{"formula": "tetragonal Bi1 Pd15 Y4", "sg": "P4/mmm, no. 123", "xc": "DFT-r2SCAN", "nearest-neighbour Pd–Pd distance [angstrom]": 2.87, "distance between the nearest yttrium and palladium atoms [angstrom]": 2.87, "distance between the nearest palladium and bismuth atoms [angstrom]": 2.88}
{"formula": "Sc6IrZn3", "sg": "P21/m", "xc": "DFT-r2SCAN", "distance between the nearest scandium and iridium atoms [angstrom]": 2.67, "distance between the nearest scandium and zinc atoms [angstrom]": 2.75}
{"formula": "PrFe2Si2", "sg": "I4/mmm", "xc": "DFT-r2SCAN", "distance between the nearest iron and silicon atoms [angstrom]": 2.43, "distance between the nearest praseodymium and silicon atoms [angstrom]": 3.08}
{"formula": "orthorhombic Au4 Cu8 In1", "sg": "Pmm2, no. 25", "xc": "DFT-r2SCAN", "nearest-neighbour Cu–Cu distance [angstrom]": 2.58, "distance between the nearest copper and gold atoms [angstrom]": 2.61, "distance between the nearest copper and indium atoms [angstrom]": 2.61}
{"formula": "orthorhombic As2 La3 S1", "sg": "Immm, no. 71", "xc": "r2SCAN+rVV10", "distance between the nearest lanthanum and sulfur atoms [angstrom]": 3.03, "distance between the nearest lanthanum and arsenic atoms [angstrom]": 3.04}
{"formula": "cubic Eu1 Hg1", "sg": "Pm-3m, no. 221", "xc": "DFT-r2SCAN", "distance between the nearest europium and mercury atoms [angstrom]": 3.34}
{"formula": "BaMg2As2", "sg": "I4/mmm", "xc": "r2SCAN+rVV10", "distance between the nearest magnesium and arsenic atoms [angstrom]": 2.66, "distance between the nearest barium and arsenic atoms [angstrom]": 3.58}
{"formula": "Li2MnAsO6", "sg": "C2", "xc": "r2SCAN+U", "distance between the nearest arsenic and oxygen atoms [angstrom]": 1.82, "distance between the nearest manganese and oxygen atoms [angstrom]": 1.87, "distance between the nearest lithium and oxygen atoms [angstrom]": 1.98}
{"formula": "Nb4FeSi", "sg": "I422", "xc": "DFT-r2SCAN", "distance between the nearest iron and silicon atoms [angstrom]": 2.54, "distance between the nearest niobium and silicon atoms [angstrom]": 2.64}
{"formula": "WTeO6", "sg": "Fm-3m", "xc": "DFT-r2SCAN", "distance between the nearest tellurium and oxygen atoms [angstrom]": 1.89, "distance between the nearest tungsten and oxygen atoms [angstrom]": 1.89}
{"formula": "tetragonal Ag1 Ni6 W1", "sg": "P4/mmm, no. 123", "xc": "DFT-r2SCAN", "nearest-neighbour Ni–Ni distance [angstrom]": 2.50, "distance between the nearest tungsten and nickel atoms [angstrom]": 2.50, "distance between the nearest nickel and silver atoms [angstrom]": 2.56}
{"formula": "triclinic C17H11N5O2", "sg": "P-1, no. 2", "xc": "r2SCAN+rVV10", "distance between the nearest carbon and hydrogen atoms [angstrom]": 1.08, "distance between the nearest oxygen and nitrogen atoms [angstrom]": 1.23, "distance between the nearest carbon and nitrogen atoms [angstrom]": 1.30, "nearest-neighbour C–C distance [angstrom]": 1.35, "nearest-neighbour N–N distance [angstrom]": 1.36}
{"formula": "Ni7In3", "sg": "C2/m", "xc": "DFT-r2SCAN", "distance between the nearest nickel and indium atoms [angstrom]": 2.53, "nearest-neighbour Ni–Ni distance [angstrom]": 2.56}
{"formula": "cubic Ag1 O3 Pt1", "sg": "Fd-3m, no. 227", "xc": "DFT-r2SCAN", "distance between the nearest platinum and oxygen atoms [angstrom]": 1.97, "distance between the nearest silver and oxygen atoms [angstrom]": 2.42}
{"formula": "CeCu6O8Br", "sg": "Fm-3m", "xc": "DFT-r2SCAN", "distance between the nearest copper and oxygen atoms [angstrom]": 1.93, "distance between the nearest cerium and oxygen atoms [angstrom]": 2.33, "distance between the nearest copper and bromine atoms [angstrom]": 3.28}
{"formula": "Ba3Bi2Te2S4", "sg": "R-3m", "xc": "r2SCAN+rVV10", "distance between the nearest bismuth and tellurium atoms [angstrom]": 3.06, "distance between the nearest bismuth and sulfur atoms [angstrom]": 3.07, "distance between the nearest barium and sulfur atoms [angstrom]": 3.14}